## amorphous Si3N4, one H2 molecule, at one cell's lowest site, centred 2.55 Å from the nearest atom of the undisturbed glass, closest contact H to N 2.20 Å
PBE0-D3(BJ) on r²SCAN+rVV10 geometries results
remark: not checked against measurements; a learned potential made the glass; for the intact gas, which may also react with the glass
solution energy (from the free gas, negative if bound): -0.04 eV

## clean Pt(111), reaction HfCp2Cl2 → Hf(C5H5)Cl2* + C5H5* (HfCp2Cl2 = dichlorobis(cyclopentadienyl)hafnium), 1.07 nm² cell, gas at 10 Pa
transition-state theory on optB88-vdW//r²SCAN+rVV10 results
remark: r2SCAN+rVV10 missed its lab check on sticking probabilities; a lower, reacted state exists; its electronic state is in doubt; the saddle covers only part of the step; the saddle may be that of another motion; with estimated vibrations
log10 of the rate constant of the reaction from the adsorbed state in s⁻¹ (250 °C): 8.8

## gaseous Mo(CO)(NH3)⁺, sextet, cation of: ammine(carbonyl)molybdenum
ωB97X-D3(BJ) results
Mo-C distance: 2.183 Å
Mo-N distance: 2.266 Å
C-Mo-N angle: 180 degrees

## polar orthorhombic (Pca21) Hf0.75Zr0.25O2 with Al on 12.5% of the cation sites and compensating vacancies on 3.12% of the O sites, stress-free, one quasi-random Hf21Zr7Al4O62 cell
DFT (PBEsol) results
remark: not checked against measurements
lattice constant a: 5.251 Å
lattice constant b: 4.983 Å
lattice constant c: 5.034 Å

## regular Si-Si bond with added F near the interface of nitrided SiO2 on Si(001), 1.2 Å into the Si from interface 1
hybrid DFT (HSE06) results
remark: one site in one model; the defect moves or rebonds away from this site; not checked against measurements
binding energy (positive if bound) relative to a free F atom (charge 0 before and after): 3.78 eV

## amorphous Al2O3 with 7.2 OH per nm², reaction [C6H6N]* + Mo(MeCp)(CO)2(NO) → [C6H6N]Mo(MeCp)(CO)(NO)* + CO (Mo(MeCp)(CO)2(NO) = dicarbonyl(methylcyclopentadienyl)(nitrosyl)molybdenum) at a full inhibitor layer of aniline (bound by aniline + OH* → C6H6N* + H2O; 4.5 per nm²), less one molecule per cell,, 1.11 nm² cell, gas at 10 Pa
transition-state theory on optB88-vdW//r²SCAN+rVV10 results
remark: not checked against measurements; an unconfirmed saddle; one patch of a glass that a learned potential made; the slab has a lower form; with estimated vibrations
log10 of the net rate per site in s⁻¹, ignoring competing reactions (150 °C): -19.8
log10 of the net rate per site in s⁻¹, ignoring competing reactions (250 °C): -16.5
log10 of the net rate per site in s⁻¹, ignoring competing reactions (350 °C): -14.3

## (101) surface of α-cristobalite SiO2 with 4.9 Q³ silanols/nm², band of the O-H stretch of OH bonded to Si (the lower in wavenumber of 2 such; one mode per cell) at the reacting site before the step O-SiH2I* + H2O → O-SiH2(OH)* + HI (earlier: SiH2I2 binds at O-H and loses I as HI), 1.6 nm² cell
rev-vdW-DF2 results
mean length of the stretching bonds: 0.979 Å

## a free-standing (001) film of 6 cation layers cut from polar orthorhombic (Pca21) Hf0.5Zr0.5O2, polar axis c, Hf and Zr in alternate planes, with 1 NH3 taken up on each face per 26 Å² cell, faces named by its polarization as cut
LDA on r²SCAN+rVV10 geometries results
remark: not checked against measurements; the film left that phase as it relaxed, and what it became depends on the search; sensitive to the arrangement of H
vacuum level at the polarization's positive face minus that at its negative face: 0.03 eV

## 4H-SiC (P63mc) with As on 1.56% of the Si sites (7.6×10²⁰ cm⁻³), periodic array of neutral dopants, site beside 4 C (quasi-cubic), at the undoped r2SCAN lattice, site symmetry 3m, no spin-orbit coupling
HSE06 on r²SCAN geometries results
remark: this method missed its lab check; another form is close in energy, and other methods may prefer it
calculated change in the band gap on doping (between the host-like band edges): -0.044 eV

## single-layer SnSe with the SnS-type structure, at -1% biaxial strain, uniform polarization reversal at fixed lattice, s is the path length over all atoms
r²SCAN+rVV10 results
remark: not checked against measurements
polar displacement of the metals along the armchair axis at s = 0.09 Å: 0.27 Å
polar displacement of the metals along the armchair axis at s = 0.17 Å: 0.21 Å
polar displacement of the metals along the armchair axis at s = 0.27 Å: 0.12 Å
polar displacement of the metals along the armchair axis at s = 0.37 Å: 0.05 Å
polar displacement of the metals along the armchair axis at s = 0.45 Å: 0.00 Å

## individual Si atom on the (100) surface of Cu
r²SCAN+rVV10 results
remark: not checked against measurements
adsorption energy from the free atom (negative if bound): -4.959 eV

## Ruddlesden-Popper Sr4Ti3O10 with 2 Sr replaced by La and 2 Ti replaced by Al per 2 formula units, lowest arrangement found, stress-free, space group C2, the ideal Ruddlesden-Popper cell's axes a ≤ b
r²SCAN+rVV10 results
remark: this method missed its lab check; functionals disagree on whether it's polar
soft-mode frequency along a: 148 cm-1
soft-mode frequency along b: 153 cm-1
soft-mode frequency along c: 187 cm-1
soft-mode share of the ionic permittivity along a: 0.18
soft-mode share of the ionic permittivity along b: 0.52
soft-mode share of the ionic permittivity along c: 0.36

## gaseous RuF5, name: ruthenium pentafluoride
ωB97M-V//ωB97X-D3(BJ) results
remark: not checked against measurements; unsure, as CCSD(T) disagrees
vertical ionization energy: 13.12 eV

## clean, 2×1-reconstructed (001) face of silicon, band of the As-H stretch of AsH2 bonded to Si (the lower in wavenumber of 2 such; one mode per cell) at the reacting site after the step AsH3(g) → AsH2* + H* (at neighbouring atoms of two dimers in one row (bare Si and bare Ge)), 2.4 nm² cell
rev-vdW-DF2 results
remark: the product may have lower forms
mean length of the stretching bonds: 1.543 Å

## adlayer of iPr-amd on Co/Si-terminated CoSi2(110), 1.62 nm² cell, iPr-amd: N,N'-diisopropylacetamidinate
rev-vdW-DF2 results
remark: not checked against measurements
mean formation energy per adsorbate (0.6 per nm², against CH4(g), NH3(g) and H2(g)): 5.06 eV
mean formation energy per adsorbate (1.2 per nm², against CH4(g), NH3(g) and H2(g)): 5.11 eV
mean formation energy per adsorbate (1.9 per nm², against CH4(g), NH3(g) and H2(g)): 5.55 eV

## the gas-phase reaction SnH2Br2 → SnHBr2 + H
a collision-limit estimate on PBE0-D3(BJ) results
remark: not checked against measurements
log10 of an upper bound on the high-pressure rate constant in s⁻¹ (200 °C): -14.0
log10 of an upper bound on the high-pressure rate constant in s⁻¹ (300 °C): -8.6
log10 of an upper bound on the high-pressure rate constant in s⁻¹ (400 °C): -4.8

## IGZO in P2/m, lithium substituting for zinc, with its cations ordered, net spin 2 μB at charge +1 and 1 μB at charge 0
HISS results
mass-weighted displacement ΔQ between the charge states (+1/0): 3.00 amu^½ Å
largest displacement of an atom between the charge states (+1/0): 0.17 Å

## elemental silver in Fm-3m, boron interstitial migration, path: the lowest for long-range travel
DFT (PBEsol) results
remark: this method missed its lab check
lowest principal value of the saddle's elastic dipole less the ground state's orientation average (positive if it expands the crystal): -3.3 eV
middle principal value of the saddle's elastic dipole less the ground state's orientation average (positive if it expands the crystal): -1.4 eV
highest principal value of the saddle's elastic dipole less the ground state's orientation average (positive if it expands the crystal): 12.1 eV

## niobium phosphide in I4_1md, free-standing [100] nanowire (d = 1.21 nm), 24 atoms per repeat, as Nb12P12, 300 K, current along the wire
DFT (r2SCAN) results
remark: not checked against measurements; magnetic here, unlike the bulk, perhaps spuriously
ballistic conductance (Fermi level shifted by -0.2 eV): 4.32 G₀
ballistic conductance (Fermi level shifted by -0.1 eV): 5.77 G₀
ballistic conductance (Fermi level shifted by +0.1 eV): 6.74 G₀
ballistic conductance (Fermi level shifted by +0.2 eV): 6.54 G₀

## a Si dangling bond (backed by two Si and one O) with added F near the interface of HfO2/SiO2 on Si(001) (model 2), 0.6 Å into the Si from interface 4, the lower (001) face of Si against SiO2
hybrid DFT (HSE06) results
remark: one site in one model; shallow levels aren't counted; a lower structure may be missing
stable charge across the gap of Si: 0.00 e

## Ru_Si at the (112)[1-10] STGB in C11b MoSi2, 1.22 solute atoms per nm²
RPBE results
remark: not checked against measurements
segregation energy from the same sort of site in bulk MoSi2 (negative if bound) (most stable site): -2.42 eV

## bare Co(0001), reaction [C2H5O]* + Hf(NMe2)4 → NMe2* + [C2H5O]Hf(NMe2)3 (Hf(NMe2)4 = tetrakis(dimethylamido)hafnium) at a full inhibitor layer of ethanol (bound by EtOH → C2H5O* + ½ H2; 5.4 per nm²), less one molecule per cell,, 1.47 nm² cell
optB88-vdW//r²SCAN+rVV10 results
remark: not checked against measurements; the reference layer relaxed to a lower form
reaction energy (from the separated reactants to the separated products): -0.13 eV

## the gas-phase dissociation ZnMe(O2CH) → Zn(O2CH) + CH3
CCSD(T)//ωB97X-D3(BJ) results
remark: not checked against measurements
bond dissociation energy at 0 K: 3.22 eV

## AlRe2 in I4/mmm, exchange of a host Re atom with a neighboring Re vacancy, 2.98 Å jump with fractional vector -1, 0, 0
DFT (r2SCAN) results
remark: not checked against measurements
energy barrier: 5.35 eV